Simulation summary

Crystal & Space group & Case & Theory & Remark & Result & experimental value \\
\hline
intermetallic NbWMo2 & No. 216 & - & LDA & - & electronic DOS in a window of about ±0.2 eV centered on the Fermi energy 0.443 states/eV per atom; mean Fermi velocity ⟨v_F⟩ 7.287 10⁵ m/s & - \\
Co4GaSe8 & F-43m & (001) surface, 10.0 Å film & HSE06 & - & electronic DOS in a window of about ±0.2 eV centered on the Fermi energy 0.253 states/eV per atom & - \\
ZrNbTe4 (zirconium niobium telluride) & No. 12 & freestanding sheet, 1 layer & r²SCAN & - & electronic DOS in a window of about ±0.2 eV centered on the Fermi energy 0.533 states/eV per atom & - \\
intermetallic Ag4Al5(100) surface & No. 2 & 12.1 Å film & HSE12 & doubtful & electronic DOS in a window of about ±0.2 eV centered on the Fermi energy 0.292 states/eV per atom & - \\
intermetallic Ca2Mg3Ag(10-10) surface & No. 194 & 5.3 Å film & r²SCAN & doubtful & electronic DOS in a window of about ±0.2 eV centered on the Fermi energy 0.642 states/eV per atom & - \\
intermetallic Pt2SnBi & - & (001)-oriented film, about 15 Å thick ({10-10} on the underlying hexagonal axes), with P for the outermost Bi & r²SCAN & doubtful & electronic DOS in a window of about ±0.2 eV centered on the Fermi energy 0.519 states/eV per atom & - \\
intermetallic La8PdSn2 & - & (001)-oriented film, about 13 Å thick (on the ordered crystal's own axes), with Lu for the outermost La & HSE06 & - & electronic DOS in a window of about ±0.2 eV centered on the Fermi energy 0.655 states/eV per atom & - \\
D019 Co3Pt(0001) surface & - & 4.1 Å film & PBEsol & - & electronic DOS in a window of about ±0.2 eV centered on the Fermi energy 1.041 states/eV per atom; electron spin polarization in an energy window around E_F -65.09 %; maximum local spin moment 1.845 Bohr magnetons & - \\
SrCoRuGe2 & I-4m2 & (100) surface, 6.2 Å film & PBEsol & - & electronic DOS in a window of about ±0.2 eV centered on the Fermi energy 0.823 states/eV per atom & - \\
intermetallic VPd11(010) surface & No. 65 & 5.8 Å film & PBEsol & - & electronic DOS in a window of about ±0.2 eV centered on the Fermi energy 1.328 states/eV per atom & - \\
ZrTiN (zirconium titanium nitride) & No. 12 & (001) facet, 14.8 Å film & vdW-DF-C09 & - & electronic DOS in a window of about ±0.2 eV centered on the Fermi energy 0.944 states/eV per atom & - \\
TaSn2S4Se2 & No. 8 & freestanding sheet, 1 layer & rVV10 & - & electronic DOS in a window of about ±0.2 eV centered on the Fermi energy 0.205 states/eV per atom & - \\
intermetallic LaIrZn(010) surface & No. 62 & 8.3 Å film & optB88-vdW & - & electronic DOS in a window of about ±0.2 eV centered on the Fermi energy 0.423 states/eV per atom & - \\
intermetallic CoSn4(100) surface & No. 125 & 9.3 Å film & PBEsol & - & electronic DOS in a window of about ±0.2 eV centered on the Fermi energy 0.713 states/eV per atom & - \\
intermetallic YbAu3 & No. 59 & - & r²SCAN & doubtful & electronic DOS in a window of about ±0.2 eV centered on the Fermi energy 2.219 states/eV per atom & - \\
Ti5C4O & No. 71 & - & LDA & - & electronic DOS in a window of about ±0.2 eV centered on the Fermi energy 0.270 states/eV per atom & - \\
intermetallic Sc5RhAu4(110) surface & No. 123 & 4.7 Å film & r2SCAN+SOC & - & electronic DOS in a window of about ±0.2 eV centered on the Fermi energy 0.804 states/eV per atom & - \\
InCrO2 (indium chromium oxide) & No. 166 & (11-20) facet, 7.5 Å film & r²SCAN & - & electronic DOS in a window of about ±0.2 eV centered on the Fermi energy 0.140 states/eV per atom; electron spin polarization in an energy window around E_F 13.39 %; maximum local spin moment 2.591 Bohr magnetons & - \\
VPt7 & I4/mmm & (100) surface, 5.8 Å film & LDA & - & electronic DOS in a window of about ±0.2 eV centered on the Fermi energy 1.259 states/eV per atom; electron spin polarization in an energy window around E_F 18.92 %; maximum local spin moment 1.315 Bohr magnetons & - \\
LaCoSb2 & P4/nmm & - & WC & - & electronic DOS in a window of about ±0.2 eV centered on the Fermi energy 0.616 states/eV per atom; electron spin polarization in an energy window around E_F 1.08 %; maximum local spin moment 0.903 Bohr magnetons & - \\
intermetallic Ni2AgIn2 & No. 164 & - & HSE06 & - & electronic DOS in a window of about ±0.2 eV centered on the Fermi energy 0.363 states/eV per atom & - \\
intermetallic RhAuCuZn(110) surface & No. 216 & 10.6 Å film & r2SCAN+D3(BJ)+SOC & - & electronic DOS in a window of about ±0.2 eV centered on the Fermi energy 0.348 states/eV per atom & - \\
intermetallic CoPd2(001) surface & No. 71 & 8.1 Å film & PBEsol+SOC & - & electronic DOS in a window of about ±0.2 eV centered on the Fermi energy 1.194 states/eV per atom; maximum local spin moment 2.057 Bohr magnetons; largest magnitude of the atomic orbital moment μ_L 0.090 Bohr magnetons & - \\
Fe3Pt2Pd & P2/m & - & r²SCAN & - & electronic DOS in a window of about ±0.2 eV centered on the Fermi energy 0.566 states/eV per atom; electron spin polarization in an energy window around E_F -50.71 %; maximum local spin moment 3.203 Bohr magnetons & - \\
intermetallic Ni2CuAl3(110) surface & No. 123 & 4.1 Å film & HSE03 & doubtful & electronic DOS in a window of about ±0.2 eV centered on the Fermi energy 0.406 states/eV per atom & - \\
intermetallic Hf4CuGa(101) surface & No. 124 & 8.1 Å film & r2SCAN+SOC & - & electronic DOS in a window of about ±0.2 eV centered on the Fermi energy 0.925 states/eV per atom & - \\
USb (uranium antimonide) & No. 221 & - & rVV10 & - & electronic DOS in a window of about ±0.2 eV centered on the Fermi energy 1.437 states/eV per atom; mean Fermi velocity ⟨v_F⟩ 1.323 10⁵ m/s; electron spin polarization in an energy window around E_F 82.98 %; maximum local spin moment 2.542 Bohr magnetons & USb (phase not stated): ordered moment 2.82 μB (for U, 4.2 K) \\
Zr2Ti2N3 (zirconium titanium nitride) & No. 12 & - & r2SCAN+SOC & - & electronic DOS in a window of about ±0.2 eV centered on the Fermi energy 0.461 states/eV per atom & - \\
intermetallic TaRu3Co2Al4 & No. 38 & - & BEEF-vdW & - & electronic DOS in a window of about ±0.2 eV centered on the Fermi energy 0.346 states/eV per atom; electron spin polarization in an energy window around E_F -1.12 % & - \\
TiNbSe (titanium niobium selenide) & No. 129 & freestanding sheet, 2 layers & r2SCAN+rVV10 & - & electronic DOS in a window of about ±0.2 eV centered on the Fermi energy 0.573 states/eV per atom & - \\
CeSi2 (cerium silicide) & No. 141 & (110) facet, 8.6 Å film & HSE06 & - & electronic DOS in a window of about ±0.2 eV centered on the Fermi energy 0.698 states/eV per atom & - \\
intermetallic Ti2In3(110) surface & No. 83 & 9.5 Å film & HSE06 & - & electronic DOS in a window of about ±0.2 eV centered on the Fermi energy 0.621 states/eV per atom & - \\